p(2×2)-O/Ir(111) (0.25 ML, fcc hollow), C atom (bonded to 3 C and Ir) of intact adsorbed (1,3-cyclohexadiene)(methylcyclopentadienyl)iridium, coverage 0.98 per nm²; PBEsol ΔSCF on r2SCAN+rVV10 geometries (remark: not checked against measurements); core-level C 1s binding-energy shift (relative to C bonded to 3 C and Ir in gaseous Ir(MeCp)(chd), after adding the adsorbate-free surface's work function) 0.60 eV
AlMe2(OiPr) adsorbed on Ge(100)-(2×1), with one H on each dimer atom, coverage 0.78 per nm², intact; rev-vdW-DF2//r2SCAN+rVV10 (remark: not checked against measurements; counts from the monomer, though the vapour can be largely dimers; at best metastable, as a reacted form is lower in r2SCAN+rVV10); energy of adsorption, negative when adsorption is favorable -0.54 eV
C2H4 on clean α-Al2O3(0001), coverage 0.73 per nm², intact; rev-vdW-DF2//r2SCAN+rVV10; energy of adsorption, negative when adsorption is favorable -0.79 eV
amorphous SiO2 film surface with an areal OH density of 4.1/nm², reaction O-H* + HfCl4 → O-HfCl3* + HCl at a full inhibitor layer of tris(dimethylamino)(methyl)silane (bound by SiMe(NMe2)3 + H* → SiC5H15N2* + C2H7N; 1.4 per nm²), 1.45 nm² cell, gas at 10 Pa; transition-state theory on r2SCAN+rVV10 (remark: not checked against measurements; one patch of a glass that a learned potential made; the slab has a lower form; with estimated vibrations); activation energy of the reaction from the adsorbed state, from the local Arrhenius slope at 250 °C 0.75 eV; base-10 logarithm of the Arrhenius A factor for reaction from the adsorbed precursor state in s⁻¹ at 250 °C 13.1; log10 of the forward rate constant from the adsorbed state (s⁻¹) at 250 °C 5.9; log10 of the reactive uptake coefficient at 250 °C -3.8
loss of a neutral Hf atom on electron ionization of gaseous Hf(SH) to leave SH⁺ and 2 free electrons; PBE0-D3(BJ)//ωB97X-D3(BJ) (remark: not checked against measurements; an atom's spin-orbit lowering may be too small; the neutral has a lower form); thermodynamic threshold (T = 0 K) 14.14 eV
gaseous Ru(CO)5, name: pentacarbonylruthenium; binary-encounter-Bethe (BEB) theory on Hartree-Fock orbitals with an ωB97M-V threshold (remark: not checked against measurements; Hartree-Fock's electronic state may differ from DFT's); σ_ion (total, electron impact, 70 eV) 16.7 Å²; σ_ion (total, electron impact, 100 eV) 17.2 Å²; σ_ion (total, electron impact, 200 eV) 14.9 Å²; σ_ion (total, electron impact, 500 eV) 9.35 Å²; σ_ion (total, electron impact, 1000 eV) 5.83 Å²
the reaction Si2H6* → 2 SiH3* on Rh(111) precovered with 4.0 Cl per nm², 1.01 nm² cell; harmonic transition-state theory on rev-vdW-DF2 (remark: this method missed its lab check on clean surfaces' barriers; an adsorbed state may be short-lived; the path may rise further; only an estimate, as no saddle converged; further bonds break past the saddle); log10 of the reverse rate coefficient in s⁻¹ per surface site at 300 °C, for unit coverages of the reacting species -16.1
the gas-phase reaction SiH3OCH(CH3)2 → SiHOCH(CH3)2 + H2; transition-state theory on PBE0-D3(BJ) with Lindemann falloff (remark: the same calculation in ωB97M-V missed its lab check on main-group rates); log10 k (s⁻¹) at 300 °C in 100 Pa N2 -9.8